Relaxed structures from a DFT study of Zr on Zn's site in Zn2SnO4 (P4122)

They can include metastable forms and reference structures, such as a clean host or a free molecule. Learned potentials proposed many of the starting structures, and made any amorphous part.

A periodic cell (O64Sn16Zn31Zr, charge +2), relaxed in r2SCAN with forces of up to 0.25 eV/Å left:
112
Lattice="6.133 6.133 -8.6148 6.133 -6.133 -8.6148 -6.133 6.133 -8.6148" pbc="T T T"
O 6.04 4.627 -23.672
Zn 4.64 6.128 -23.58
O 4.564 3.218 -21.632
O 4.557 6.078 -21.559
O 7.709 3.214 -21.463
Sn 3.067 4.691 -21.527
Zn 6.138 4.763 -21.536
O 2.947 4.553 -19.453
Sn 7.558 3.076 -19.399
O 6.195 4.578 -19.446
O 2.918 1.562 -19.298
O 6.188 1.571 -19.324
O 9.063 1.584 -19.282
O 2.919 7.72 -19.297
Zn 4.604 4.608 -18.298
O 7.682 0.042 -17.282
O 1.537 2.87 -17.317
O 7.696 2.948 -17.316
O 1.568 6.184 -17.29
O 1.575 9.056 -17.311
O 1.601 0.045 -17.231
O 4.582 0.042 -17.18
O 10.662 0.044 -17.233
Zn 6.132 1.369 -17.23
Sn 3.155 1.45 -17.244
Sn 9.109 1.45 -17.219
O 4.567 6.202 -17.169
Sn 3.067 7.566 -17.228
O 4.568 2.948 -17.146
Zn 1.563 4.6 -16.139
Zn 1.584 10.603 -16.084
O -0.062 1.57 -15.158
O 3.2 1.584 -15.181
O 9.347 1.562 -15.165
O 3.207 7.715 -15.159
Zn 4.769 -0.002 -15.063
O 6.076 1.571 -15.137
Sn -1.476 3.1 -15.052
Sn 4.706 3.076 -15.063
Zn 4.754 6.144 -15.076
Zn -1.375 6.158 -15.078
O -0.055 7.72 -15.136
Sn -1.437 9.212 -15.088
O 3.218 -1.573 -14.984
O 6.077 -1.564 -15.011
O 9.331 -1.56 -14.989
O -0.073 4.556 -15.037
O 3.2 4.55 -14.999
O 6.067 4.578 -15.016
Zn 1.605 1.567 -13.953
Zn 7.659 1.561 -13.964
Zn 1.562 7.694 -14.007
O 4.565 -2.92 -13.002
O 4.567 -0.053 -12.972
O -1.589 3.196 -13.012
O 4.554 3.212 -12.999
O -1.573 6.069 -12.992
O 4.564 6.073 -12.969
Sn 3.072 -1.432 -12.915
Zn 6.131 -1.366 -12.924
O 1.567 -0.06 -12.878
O 7.705 -0.064 -12.855
Sn 3.059 4.701 -12.933
Zn 0 4.767 -12.923
Zn 6.126 4.762 -12.925
O 1.565 6.08 -12.876
O 7.719 -2.936 -12.836
O 1.565 3.213 -12.846
O 7.7 3.218 -12.831
Zn -1.527 7.693 -11.885
Zn 4.527 7.699 -11.895
Zn -1.564 1.567 -11.816
Zn 4.57 1.56 -11.839
O -3.2 4.573 -10.86
O 2.912 4.56 -10.864
Sn 7.606 -3.034 -10.795
O 2.93 -1.582 -10.849
O 6.204 -1.578 -10.811
Zn 1.376 0.011 -10.771
Zn 7.505 0.024 -10.769
Sn 1.424 3.066 -10.771
Sn 7.567 3.079 -10.76
O 0.054 4.569 -10.837
O 6.223 4.627 -10.791
Zn 1.361 6.131 -10.785
O 6.193 -4.565 -10.69
O 0.055 1.568 -10.714
O 2.924 1.582 -10.688
O 6.187 1.587 -10.71
Zn 4.546 4.469 -9.764
Zn 4.569 -1.533 -9.71
Zn -1.546 4.551 -9.696
O 1.563 0.07 -8.679
O 1.581 2.929 -8.705
Zr 6.131 -4.854 -8.617
O 4.563 0.051 -8.557
Zn -0.001 1.386 -8.616
Sn 3.064 1.433 -8.618
Zn 6.132 1.366 -8.615
O 4.594 -3.262 -8.531
O -1.583 2.929 -8.528
O 4.556 2.923 -8.537
Zn 1.524 -1.525 -7.551
Zn 1.543 4.55 -7.537
O 3.212 1.587 -6.55
O -0.057 1.569 -6.518
Sn -1.426 3.066 -6.461
O 3.182 -1.58 -6.396
Zn 1.563 1.567 -5.415
Sn 3.064 -1.442 -4.323
O 1.574 -0.055 -4.289
Zn 1.491 -0.005 -2.268

A periodic cell (O64Sn16Zn31Zr, charge +2), relaxed in r2SCAN with forces of up to 0.33 eV/Å left:
112
Lattice="6.133 6.133 -8.6148 6.133 -6.133 -8.6148 -6.133 6.133 -8.6148" pbc="T T T"
Zn 4.671 6.092 -23.703
O 6.076 4.585 -23.624
O 4.555 3.208 -21.623
O 4.582 6.074 -21.595
Zn 6.09 4.673 -21.514
O 7.707 3.206 -21.446
Zn 4.555 7.695 -20.452
O 2.926 4.559 -19.465
Sn 7.56 3.063 -19.373
O 6.197 4.573 -19.441
O 2.925 1.579 -19.335
O 6.187 1.565 -19.323
O 9.059 1.578 -19.302
O 2.929 7.716 -19.301
Zn 4.566 4.585 -18.311
O 7.7 0.051 -17.286
Sn 3.084 1.435 -17.302
O 1.577 2.912 -17.311
O 7.712 2.924 -17.308
O 1.57 6.2 -17.291
O 1.582 9.058 -17.316
O 1.566 0.082 -17.238
O 4.562 0.056 -17.161
O 10.705 0.062 -17.167
Zn 6.138 1.365 -17.226
Sn 9.195 1.428 -17.236
O 4.568 6.19 -17.173
Zn 0.005 7.509 -17.232
Sn 3.07 7.57 -17.232
O 4.545 2.924 -17.138
Zn 1.551 4.599 -16.183
Zn 1.559 10.677 -16.158
O 3.167 1.578 -15.17
O 9.339 1.574 -15.162
O 3.216 7.709 -15.159
Zn 4.801 -0.032 -15.081
O -0.074 1.569 -15.087
O 6.053 1.566 -15.125
Sn -1.504 3.102 -15.09
Sn 4.736 3.102 -15.09
Zn -1.362 6.145 -15.073
Zn 4.766 6.157 -15.08
O -0.048 7.701 -15.13
Sn -1.427 9.198 -15.079
O 3.209 -1.576 -14.977
O 6.085 -1.572 -15.011
O 9.342 -1.576 -14.99
O -0.051 4.524 -15.011
O 3.179 4.514 -14.978
O 6.083 4.596 -15.016
Zr 1.554 1.559 -13.991
Zn 7.682 1.568 -13.989
Zn 1.567 7.685 -14.01
O 4.581 -2.947 -13.009
O 4.521 -0.05 -12.983
O -1.577 3.21 -13.021
O 4.513 3.183 -13.027
O -1.572 6.084 -12.984
O 4.588 6.086 -12.983
Sn 3.101 -1.507 -12.905
Zn 6.141 -1.363 -12.922
Sn 9.196 -1.429 -12.92
O 1.571 -0.074 -12.908
O 7.701 -0.049 -12.871
Sn 3.098 4.732 -12.911
Zn -0.031 4.799 -12.913
Zn 6.15 4.77 -12.92
O 1.567 6.053 -12.875
O 7.713 -2.915 -12.84
O 1.582 3.163 -12.825
O 7.707 3.218 -12.839
Zn -1.55 7.699 -11.861
Zn 4.59 1.56 -11.82
O 2.915 -1.562 -10.852
O 2.925 4.547 -10.859
Sn 7.561 -3.056 -10.78
O 6.186 -1.558 -10.829
Zn 7.514 0.009 -10.77
O 0.085 1.562 -10.753
Sn 7.566 3.067 -10.767
O -3.21 4.568 -10.845
O 0.063 4.564 -10.838
O 6.191 4.571 -10.827
Zn 1.371 6.141 -10.773
O 6.199 -4.567 -10.729
Zn 1.379 -0.023 -10.693
O 2.914 1.573 -10.683
O 6.194 1.568 -10.711
Sn 1.436 3.079 -10.699
Zn 4.581 -1.552 -9.691
Zn -1.563 4.568 -9.696
Zn 4.587 4.566 -9.688
Zn 6.111 -4.758 -8.689
O 1.571 0.066 -8.651
O 1.58 2.924 -8.666
O 4.572 0.051 -8.553
Zn 0 1.367 -8.609
Sn 3.078 1.431 -8.602
O 4.57 -3.219 -8.527
O -1.563 2.925 -8.539
O 4.56 2.927 -8.532
Zn 1.559 -1.551 -7.539
Zn 1.566 4.576 -7.521
O -0.046 1.569 -6.52
O 3.22 1.58 -6.542
Sn -1.418 3.06 -6.472
O 3.189 -1.549 -6.376
Zn 1.57 1.57 -5.387
Sn 3.061 -1.42 -4.298
O 1.569 -0.046 -4.253
Zn -1.552 1.558 -3.227
Zn 1.374 -0.002 -2.162

A periodic cell (O160Sn40Zn79Zr, charge +2), relaxed in r2SCAN:
280
Lattice="6.133 12.266 -8.6148 6.133 12.266 8.6148 12.266 -6.133 -8.6148" pbc="T T T"
O 18.339 7.706 -15.153
Zn 16.906 6.131 -14.951
O 16.827 3.217 -13.011
O 16.808 9.328 -12.994
Sn 15.315 4.68 -12.894
O 13.83 6.069 -12.863
O 16.817 6.072 -12.935
Zn 18.396 10.898 -12.907
O 13.846 9.336 -12.836
O 19.967 9.34 -12.844
Zn 16.835 7.694 -11.799
Zn 13.649 0.014 -10.777
Sn 13.689 3.059 -10.761
O 15.186 4.545 -10.836
O 12.321 4.561 -10.823
Zn 13.634 6.126 -10.757
Sn 13.698 9.194 -10.762
Sn 19.832 9.198 -10.764
O 12.329 10.697 -10.828
O 15.191 10.685 -10.845
O 18.454 10.693 -10.825
Zn 19.771 12.261 -10.767
O 12.32 1.555 -10.712
O 15.192 1.573 -10.687
O 12.322 7.697 -10.714
O 15.186 7.706 -10.677
O 18.464 7.695 -10.713
O 18.455 13.823 -10.718
O 21.33 13.847 -10.686
Zn 10.7 4.575 -9.699
Zn 16.841 4.575 -9.688
Zn 10.73 10.683 -9.694
Zn 16.841 10.706 -9.688
O 13.837 0.048 -8.677
O 13.837 2.916 -8.694
O 13.833 6.187 -8.666
O 7.717 9.062 -8.698
O 13.841 9.055 -8.693
O 13.846 12.318 -8.667
O 19.963 12.32 -8.671
O 19.98 15.189 -8.703
Zr 12.265 -4.853 -8.613
O 10.696 0.045 -8.552
Zn 12.265 1.374 -8.613
Sn 15.334 1.436 -8.616
O 10.704 6.187 -8.561
O 16.835 6.192 -8.562
Zn 12.27 7.502 -8.611
Zn 18.401 7.506 -8.612
Sn 9.207 7.557 -8.616
Sn 15.331 7.562 -8.608
O 7.737 12.317 -8.608
O 10.73 12.311 -8.564
O 16.84 12.319 -8.559
Zn 12.311 13.641 -8.592
Zn 18.4 13.639 -8.613
Sn 15.346 13.695 -8.621
Sn 21.462 13.689 -8.616
O 10.693 2.922 -8.535
O 10.688 9.06 -8.527
O 16.82 9.057 -8.531
O 16.826 15.192 -8.532
Zn 13.831 -1.522 -7.516
Zn 7.692 4.571 -7.546
Zn 13.82 4.568 -7.544
Zn 7.709 10.606 -7.471
Zn 13.827 10.7 -7.54
Zn 19.951 10.701 -7.547
Zn 19.934 16.814 -7.535
O 9.331 13.854 -6.571
O 9.35 -4.572 -6.546
Zn 10.89 0.016 -6.452
O 9.345 1.57 -6.549
O 12.209 1.562 -6.518
O 15.476 1.576 -6.544
Sn 10.835 3.068 -6.466
Zn 10.889 6.127 -6.461
Zn 17.024 6.131 -6.466
O 6.081 7.727 -6.521
O 9.339 7.717 -6.547
O 12.209 7.692 -6.513
O 15.479 7.705 -6.537
O 18.338 7.697 -6.512
Sn 4.694 9.21 -6.465
Sn 10.843 9.193 -6.456
Sn 16.968 9.199 -6.464
Zn 17.023 12.265 -6.462
O 12.202 13.834 -6.514
O 15.473 13.838 -6.547
O 18.34 13.831 -6.513
O 21.607 13.855 -6.546
Sn 10.844 15.345 -6.45
Sn 16.962 15.33 -6.46
Zn 17.014 18.393 -6.464
Sn 10.786 -3.032 -6.42
O 9.313 -1.582 -6.373
O 12.197 -1.588 -6.416
O 9.339 4.553 -6.382
O 12.211 4.564 -6.406
O 15.474 4.556 -6.38
O 9.347 10.691 -6.373
O 12.21 10.699 -6.404
O 15.474 10.683 -6.375
O 18.343 10.697 -6.402
O 6.036 10.759 -6.442
Zn 10.902 12.262 -6.445
O 12.209 16.84 -6.406
O 15.467 16.818 -6.379
O 18.335 16.83 -6.401
O 21.596 16.841 -6.369
Zn 7.696 1.56 -5.395
Zn 13.829 1.558 -5.392
Zn 7.698 7.682 -5.387
Zn 13.828 7.684 -5.394
Zn 13.834 13.823 -5.387
Zn 19.956 13.818 -5.391
Zn 19.916 19.955 -5.355
Zn 7.748 13.829 -5.334
O 10.697 -0.066 -4.367
O 4.554 3.206 -4.398
O 10.69 3.203 -4.397
O 16.831 3.216 -4.384
O 4.576 6.082 -4.37
O 10.701 6.071 -4.362
O 10.691 9.34 -4.388
O 16.83 9.338 -4.383
O 10.691 12.213 -4.365
O 16.836 12.201 -4.353
O 10.676 15.47 -4.391
O 16.818 15.473 -4.391
O 10.698 18.34 -4.364
O 16.829 18.34 -4.366
Zn 6.131 -1.377 -4.307
Sn 9.187 -1.421 -4.288
O 7.69 -0.053 -4.251
O 13.826 -0.062 -4.262
Sn 9.2 4.696 -4.311
Sn 15.329 4.696 -4.317
Zn 6.143 4.755 -4.315
Zn 12.264 4.755 -4.312
O 7.703 6.074 -4.258
O 16.84 6.067 -4.345
Sn 9.201 10.829 -4.3
Sn 15.332 10.834 -4.311
Zn 6.13 10.881 -4.295
Zn 12.264 10.895 -4.308
Zn 18.398 10.897 -4.318
O 7.691 12.201 -4.267
O 13.832 12.205 -4.254
Sn 9.197 16.971 -4.304
Zn 12.268 17.027 -4.303
Sn 15.327 16.967 -4.31
Zn 18.388 17.021 -4.303
O 7.71 3.201 -4.228
O 13.846 3.203 -4.227
O 13.839 6.077 -4.247
O 7.702 9.346 -4.235
O 13.853 9.331 -4.224
O 19.989 9.329 -4.233
O 19.967 12.2 -4.249
O 13.838 15.472 -4.227
O 19.974 15.458 -4.218
O 13.831 18.347 -4.249
Zn 4.613 1.559 -3.263
Zn 16.785 7.693 -3.274
Zn 10.709 1.564 -3.238
Zn 4.579 7.695 -3.235
Zn 10.704 7.688 -3.237
Zn 10.712 13.827 -3.226
Zn 16.839 13.831 -3.238
Zn 10.709 19.957 -3.239
Zn 16.843 19.951 -3.234
Sn 7.571 3.062 -2.158
Sn 13.691 3.056 -2.161
O 2.954 4.553 -2.242
O 6.201 4.566 -2.219
O 9.06 4.552 -2.242
O 12.323 4.56 -2.211
O 15.186 4.555 -2.242
Zn 7.514 6.133 -2.159
Zn 13.626 6.122 -2.166
Sn 7.562 9.194 -2.158
Sn 13.687 9.208 -2.165
Sn 19.88 9.234 -2.193
O 6.19 10.697 -2.209
O 9.053 10.69 -2.238
O 12.323 10.707 -2.212
O 15.199 10.676 -2.235
O 18.47 10.679 -2.194
Zn 13.643 12.276 -2.159
Sn 13.698 15.337 -2.156
O 9.054 16.822 -2.24
O 12.324 16.839 -2.21
O 15.19 16.825 -2.24
Zn 13.641 18.404 -2.156
Sn 13.707 21.472 -2.152
Zn 7.506 0.001 -2.147
O 2.915 1.561 -2.067
O 6.184 1.568 -2.085
O 9.06 1.57 -2.075
O 6.189 7.697 -2.104
O 9.059 7.712 -2.074
O 12.329 7.698 -2.101
O 18.46 7.705 -2.072
Zn 7.508 12.26 -2.145
O 9.056 13.841 -2.078
O 12.325 13.836 -2.103
O 15.194 13.842 -2.073
O 12.322 19.988 -2.097
O 15.196 19.99 -2.069
O 15.201 7.719 -2.04
Zn 16.822 4.469 -1.146
Zn 4.611 4.61 -1.084
Zn 10.7 4.57 -1.085
Zn 10.701 10.713 -1.084
Zn 16.834 10.738 -1.098
Zn 10.705 16.845 -1.085
O 1.54 2.874 -0.09
O 7.713 2.92 -0.085
O 7.69 6.189 -0.058
O 7.705 9.057 -0.089
O 13.834 9.089 -0.08
O 7.702 12.325 -0.053
O 13.833 12.332 -0.063
O 7.71 15.188 -0.083
O 13.844 15.194 -0.086
O 13.833 18.461 -0.058
Sn 3.168 1.446 -0.018
O 13.802 6.175 -0.05
O 16.796 6.183 -0.005
Zn 6.132 7.514 -0.001
Zn 12.221 7.505 -0.023
Sn 9.188 7.562 -0.002
Sn 15.231 7.576 0.019
O 10.704 12.325 0.048
Zn 12.265 13.65 -0.006
Sn 9.204 13.697 -0.007
Sn 15.335 13.703 -0.005
Zn 12.27 19.767 -0.002
O 4.564 2.958 0.082
O 4.567 6.197 0.062
O 10.685 6.184 0.05
O 16.859 9.006 0.092
O 4.555 9.061 0.084
O 10.688 9.056 0.072
O 10.688 15.196 0.074
O 10.703 18.46 0.054
O 10.684 21.327 0.082
Zn 7.692 4.572 1.069
Zn 7.684 10.702 1.064
Zn 13.794 10.745 1.079
O 6.078 7.706 2.102
O 9.341 7.709 2.066
O 12.213 7.697 2.082
Sn 10.834 9.195 2.14
Zn 10.89 12.271 2.146
O 9.348 13.845 2.063
O 12.208 13.835 2.096
Sn 10.838 15.339 2.14
Zn 10.904 18.41 2.148
O 3.198 4.546 2.236
Zn 4.765 6.144 2.158
Sn 4.702 9.202 2.152
O 6.075 10.702 2.208
O 9.339 10.681 2.22
O 12.2 10.701 2.213
O 9.339 16.824 2.227
O 12.208 16.84 2.203
Zn 7.697 7.685 3.223
Zn 7.702 13.825 3.193
O 10.693 9.329 4.215
O 10.694 12.203 4.25
Sn 9.211 10.811 4.278
Zn 6.136 10.88 4.296
O 7.712 12.205 4.327
Sn 9.213 16.978 4.286
O 7.706 9.346 4.394
Zn 7.627 12.258 6.343
O 9.07 10.706 6.369
O 6.231 10.755 6.444

A periodic cell (O64Sn16Zn31Zr, charge +2), relaxed in HSE06:
112
Lattice="6.133 6.133 -8.6148 6.133 -6.133 -8.6148 -6.133 6.133 -8.6148" pbc="T T T"
O 6.026 4.613 -23.669
Zn 4.641 6.13 -23.581
O 4.553 3.21 -21.638
O 4.553 6.066 -21.559
O 7.717 3.209 -21.451
Sn 3.067 4.685 -21.528
Zn 6.137 4.75 -21.534
Zn 4.572 7.692 -20.423
O 2.946 4.541 -19.468
Sn 7.567 3.077 -19.395
O 6.211 4.568 -19.441
O 2.912 1.569 -19.284
O 6.204 1.578 -19.33
O 9.061 1.592 -19.269
O 2.918 7.729 -19.284
Zn 4.606 4.609 -18.306
O 7.69 0.058 -17.277
O 1.537 2.879 -17.319
O 7.707 2.951 -17.32
O 1.572 6.202 -17.288
O 1.584 9.066 -17.315
O 1.592 0.071 -17.221
O 4.573 0.057 -17.185
O 10.672 0.072 -17.242
Zn 6.132 1.38 -17.231
Sn 3.151 1.456 -17.242
Sn 9.114 1.456 -17.22
O 4.561 6.212 -17.176
Sn 3.067 7.574 -17.227
O 4.557 2.951 -17.143
Zn 1.556 4.618 -16.132
Zn 1.573 10.615 -16.081
O -0.068 1.579 -15.164
O 3.203 1.592 -15.194
O 9.352 1.569 -15.179
O 3.203 7.721 -15.168
Zn 4.761 -0.003 -15.064
O 6.06 1.578 -15.133
Sn -1.48 3.1 -15.052
Sn 4.697 3.077 -15.068
Zn 4.747 6.141 -15.079
Zn -1.379 6.157 -15.077
O -0.068 7.727 -15.132
Sn -1.442 9.211 -15.088
O 3.211 -1.583 -14.973
O 6.059 -1.574 -15.015
O 9.333 -1.563 -14.98
O -0.087 4.547 -15.038
O 3.196 4.543 -14.99
O 6.053 4.569 -15.021
Zn 1.611 1.557 -13.957
Zn 7.657 1.554 -13.97
Zn 1.557 7.688 -14.003
O 4.554 -2.93 -13.008
O 4.56 -0.069 -12.97
O -1.596 3.188 -13.017
O 4.546 3.208 -13.012
O -1.578 6.055 -12.987
O 4.558 6.06 -12.968
Sn 3.071 -1.44 -12.912
Zn 6.129 -1.379 -12.926
O 1.573 -0.073 -12.879
O 7.709 -0.078 -12.861
Sn 3.06 4.694 -12.935
Zn 6.126 4.749 -12.928
Zn 0.002 4.754 -12.921
O 1.571 6.064 -12.877
O 7.727 -2.944 -12.83
O 1.576 3.203 -12.84
O 7.71 3.21 -12.825
Zn -1.526 7.686 -11.878
Zn 4.52 7.69 -11.891
Zn 4.574 1.556 -11.844
O 2.935 -1.589 -10.857
O -3.202 4.569 -10.867
O 2.92 4.55 -10.875
Sn 7.61 -3.034 -10.795
O 6.218 -1.586 -10.81
Zn 1.384 0.008 -10.768
Zn 7.51 0.024 -10.771
Sn 1.435 3.064 -10.772
Sn 7.572 3.078 -10.76
O 0.072 4.559 -10.832
O 6.238 4.613 -10.794
Zn 1.369 6.13 -10.784
O 6.199 -4.555 -10.683
O 0.072 1.575 -10.718
O 2.928 1.589 -10.679
O 6.199 1.594 -10.715
Zn 4.558 4.483 -9.766
Zn 4.575 -1.515 -9.715
Zn -1.539 4.556 -9.698
O 1.57 0.08 -8.671
O 1.587 2.934 -8.712
Zr 6.131 -4.828 -8.616
O 4.558 0.069 -8.56
Zn -0.001 1.394 -8.616
Sn 3.064 1.441 -8.62
Zn 6.132 1.382 -8.616
O 4.594 -3.253 -8.527
O -1.589 2.934 -8.52
O 4.547 2.934 -8.532
Zn 1.525 -1.523 -7.542
Zn 1.537 4.556 -7.535
O 3.213 1.595 -6.563
O -0.074 1.575 -6.515
Sn -1.437 3.063 -6.46
O 3.185 -1.592 -6.38
Zn 1.559 1.559 -5.424
Sn 3.065 -1.448 -4.32
O 1.578 -0.067 -4.288
Zn 1.49 -0.003 -2.266

A periodic cell (O64Sn16Zn31Zr, charge +1, net moment 1 μB), relaxed in HSE06 with forces of up to 0.12 eV/Å left:
112
Lattice="6.133 6.133 -8.6148 6.133 -6.133 -8.6148 -6.133 6.133 -8.6148" pbc="T T T"
O 6.026 4.617 -23.671
Zn 4.639 6.131 -23.581
O 4.552 3.213 -21.642
O 4.552 6.067 -21.562
O 7.715 3.212 -21.457
Sn 3.064 4.687 -21.529
Zn 6.137 4.751 -21.539
Zn 4.571 7.694 -20.428
O 2.945 4.545 -19.468
Sn 7.561 3.077 -19.4
O 6.207 4.572 -19.448
O 2.911 1.569 -19.293
O 6.199 1.578 -19.333
O 9.059 1.592 -19.276
O 2.918 7.73 -19.289
Zn 4.604 4.61 -18.309
O 7.686 0.055 -17.284
O 1.536 2.883 -17.326
O 7.704 2.951 -17.324
O 1.571 6.204 -17.293
O 1.584 9.066 -17.32
O 1.586 0.071 -17.23
O 4.575 0.056 -17.187
O 10.677 0.074 -17.244
Zn 6.131 1.382 -17.236
Sn 3.15 1.453 -17.249
Sn 9.108 1.453 -17.224
O 4.561 6.214 -17.179
Sn 3.067 7.575 -17.229
O 4.556 2.95 -17.147
Zn 1.557 4.618 -16.137
Zn 1.57 10.619 -16.088
O -0.069 1.578 -15.168
O 3.203 1.592 -15.197
O 9.352 1.568 -15.179
O 3.201 7.721 -15.17
Zn 4.76 -0.001 -15.069
O 6.063 1.578 -15.139
Sn -1.48 3.103 -15.052
Sn 4.7 3.077 -15.072
Zn 4.748 6.143 -15.084
Zn -1.379 6.159 -15.081
O -0.068 7.728 -15.139
Sn -1.441 9.214 -15.092
O 3.209 -1.581 -14.979
O 6.058 -1.573 -15.019
O 9.33 -1.562 -14.984
O 3.197 4.545 -14.994
O -0.084 4.551 -15.04
O 6.054 4.572 -15.024
Zn 1.61 1.559 -13.963
Zn 7.659 1.556 -13.975
Zn 1.555 7.691 -14.007
O 4.552 -2.926 -13.014
O 4.56 -0.066 -12.976
O -1.594 3.192 -13.018
O 4.547 3.212 -13.015
O -1.578 6.057 -12.994
O 4.558 6.062 -12.975
Sn 3.069 -1.435 -12.918
Zn 6.128 -1.376 -12.932
O 1.57 -0.07 -12.882
O 7.707 -0.075 -12.863
Sn 3.058 4.697 -12.937
Zn 6.125 4.75 -12.932
Zn 0.001 4.756 -12.925
O 1.568 6.067 -12.881
O 7.722 -2.941 -12.839
O 1.575 3.206 -12.844
O 7.71 3.213 -12.829
Zn -1.53 7.689 -11.883
Zn 4.519 7.692 -11.895
Zn 4.573 1.558 -11.85
O 2.932 -1.588 -10.861
O -3.202 4.57 -10.872
O 2.921 4.553 -10.877
Sn 7.61 -3.031 -10.804
O 6.213 -1.583 -10.817
Zn 1.381 0.01 -10.773
Zn 7.508 0.025 -10.776
Sn 1.435 3.066 -10.777
Sn 7.57 3.081 -10.764
O 0.07 4.561 -10.838
O 6.236 4.616 -10.801
Zn 1.368 6.132 -10.788
O 6.198 -4.556 -10.69
O 0.07 1.577 -10.72
O 2.927 1.589 -10.686
O 6.197 1.594 -10.718
Zn 4.559 4.487 -9.768
Zn 4.572 -1.516 -9.719
Zn -1.541 4.557 -9.703
O 1.568 0.081 -8.677
O 1.586 2.935 -8.717
Zr 6.135 -4.827 -8.62
O 4.558 0.07 -8.563
Zn -0.002 1.397 -8.621
Sn 3.062 1.441 -8.627
Zn 6.131 1.384 -8.621
O 4.593 -3.253 -8.532
O -1.589 2.935 -8.527
O 4.545 2.934 -8.536
Zn 1.524 -1.522 -7.547
Zn 1.536 4.557 -7.539
O 3.211 1.597 -6.568
O -0.072 1.576 -6.522
Sn -1.439 3.064 -6.468
O 3.183 -1.589 -6.388
Zn 1.559 1.56 -5.428
Sn 3.064 -1.445 -4.326
O 1.577 -0.066 -4.295
Zn 1.489 -0.002 -2.275

A periodic cell (O64Sn16Zn31Zr, charge +2), relaxed in DD-RSH-CAM:
112
Lattice="6.133 6.133 -8.6148 6.133 -6.133 -8.6148 -6.133 6.133 -8.6148" pbc="T T T"
O 6.014 4.6 -23.663
Zn 4.635 6.125 -23.583
O 4.542 3.211 -21.649
O 4.547 6.049 -21.561
Sn 3.066 4.68 -21.53
Zn 6.137 4.737 -21.531
O 7.726 3.207 -21.437
Zn 4.58 7.685 -20.425
O 2.947 4.532 -19.48
Sn 7.577 3.076 -19.393
O 6.228 4.561 -19.438
O 2.911 1.577 -19.274
O 6.222 1.583 -19.33
O 9.064 1.599 -19.258
O 2.921 7.737 -19.274
Zn 4.61 4.614 -18.304
O 7.698 0.075 -17.275
O 1.544 2.88 -17.334
O 7.718 2.946 -17.331
O 1.578 6.222 -17.285
O 1.593 9.066 -17.33
O 1.582 0.1 -17.224
O 4.565 0.075 -17.187
O 10.682 0.1 -17.239
Zn 6.132 1.39 -17.231
Sn 3.147 1.459 -17.243
Sn 9.117 1.459 -17.219
O 4.554 6.23 -17.179
Sn 3.068 7.584 -17.227
O 4.546 2.946 -17.131
Zn 1.55 4.632 -16.127
Zn 1.564 10.624 -16.088
O -0.087 1.586 -15.168
O 3.2 1.599 -15.204
O 9.353 1.577 -15.189
O 3.201 7.73 -15.179
Zn 4.748 -0.004 -15.065
O 6.042 1.583 -15.132
Sn 4.687 3.076 -15.07
Zn 4.735 6.141 -15.081
Zn -1.391 6.156 -15.077
O -0.086 7.731 -15.13
Sn -1.451 9.209 -15.086
O 3.207 -1.593 -14.964
O 9.335 -1.573 -14.969
Sn -1.491 3.098 -15.047
O -0.105 4.541 -15.036
O 3.195 4.535 -14.978
O 6.035 4.561 -15.024
Zn 7.648 1.549 -13.968
Zn 1.607 1.551 -13.952
Zn 1.55 7.682 -14.002
O 4.543 -2.931 -13.022
O 4.553 -0.088 -12.97
O -1.604 3.192 -13.026
O 4.537 3.207 -13.026
O -1.583 6.038 -12.985
O 4.551 6.042 -12.968
Sn 3.07 -1.449 -12.916
Zn 6.128 -1.39 -12.929
O 1.58 -0.091 -12.88
O 7.714 -0.095 -12.862
Zn 0.002 4.742 -12.919
Sn 3.061 4.684 -12.931
Zn 6.127 4.737 -12.931
O 1.578 6.045 -12.878
O 7.735 -2.941 -12.822
O 1.587 3.202 -12.826
O 7.722 3.211 -12.813
Zn -1.518 7.681 -11.879
Zn 4.524 7.683 -11.895
Zn 4.581 1.549 -11.846
O 2.936 -1.598 -10.869
O 2.924 4.54 -10.883
O -3.204 4.56 -10.878
Sn 7.622 -3.035 -10.801
O 6.236 -1.592 -10.811
Zn 1.396 0.008 -10.766
Zn 7.522 0.023 -10.771
Sn 1.446 3.064 -10.77
Sn 7.582 3.076 -10.761
O 0.09 4.552 -10.83
O 6.25 4.599 -10.8
Zn 1.382 6.129 -10.783
O 6.218 -4.547 -10.679
O 0.09 1.581 -10.719
O 2.93 1.597 -10.668
O 6.217 1.598 -10.717
Zn 4.567 4.491 -9.76
Zn 4.581 -1.501 -9.721
Zn -1.533 4.561 -9.697
O 1.577 0.097 -8.668
O 1.595 2.933 -8.723
Zr 6.132 -4.796 -8.616
O 4.553 0.089 -8.563
Zn -0.001 1.405 -8.616
Zn 6.132 1.397 -8.616
Sn 3.063 1.451 -8.62
O 4.587 -3.253 -8.513
O -1.597 2.933 -8.51
O 4.538 2.933 -8.518
Zn 1.52 -1.519 -7.543
Zn 1.531 4.561 -7.536
O 3.21 1.604 -6.573
O -0.092 1.581 -6.514
Sn -1.449 3.064 -6.462
O 3.184 -1.6 -6.368
O -0.092 4.552 -6.403
Zn 1.551 1.552 -5.422
Sn 3.065 -1.453 -4.318
O 1.584 -0.084 -4.286
Zn 1.496 -0.009 -2.265
